First-principles data

Cd2Ga3P3Se2 (P-42m) was studied in r²SCAN+rVV10, where its heat of formation equals -0.56 eV/atom. YMoSbO7 (P2/c) was studied in r²SCAN+rVV10, where its heat of formation equals -2.41 eV/atom. Within r2SCAN, cubic Li2ScGa (Fm-3m) is found to have a heat of formation of -0.29 eV/atom. rhombohedral CoGeS4 (R-3m) was studied in r²SCAN+rVV10, where its heat of formation equals -0.28 eV/atom. orthorhombic SrCaAu2As2 (Pnnm) was studied in r2SCAN, where its heat of formation equals -1.02 eV/atom. CuAlSnF7 (P1) was studied in r²SCAN+rVV10, where its heat of formation equals -2.84 eV/atom. orthorhombic HfMnB4 (Cmmm) was studied in r2SCAN, where its heat of formation equals -0.67 eV/atom. Within HSE06, tetragonal Cd3MnFe4Ga4S16 (P-42m) is found to have a heat of formation of -0.73 eV/atom. tetragonal chromous orthosilicate (I-42m) was studied in r²SCAN+U, where its heat of formation equals -2.31 eV/atom. triclinic Cu3Sn2O5 (P1) was studied in r²SCAN+rVV10, where its heat of formation equals -1.28 eV/atom. AlCrGeSe5 (P2/c) was studied in r²SCAN+rVV10, where its heat of formation equals -0.69 eV/atom. Within r2SCAN, tetragonal LaCoN (P4_2/mmc) is found to have a heat of formation of -0.85 eV/atom.